Computed values

MACE-MPA-0 (machine-learned potential) gives Zr4TiGa (space group P4/mmm) (remark: doubtful: it relaxed to a cell whose proportions differ from the given one's by over 8%) a wavenumber of the lowest-lying optical phonon at the Brillouin zone centre (negative if imaginary) of 73.81 cm^-1.
PBEsol gives ordered Sn0.3Si0.7 (space group I-4m2) (-3% strain applied along the [110] axis) a wavenumber of the lowest-lying optical phonon at the Brillouin zone centre (negative if imaginary) of 25.58 cm^-1.
PBEsol gives SrCo2In2 (space group I4/mmm) (in the SrIr2In2 lattice) a wavenumber of the lowest-lying optical phonon at the Brillouin zone centre (negative if imaginary) of 78.84 cm^-1.
r2SCAN gives LiBaZnF6 (space group P312) a wavenumber of the lowest-lying optical phonon at the Brillouin zone centre (negative if imaginary) of 50.53 cm^-1.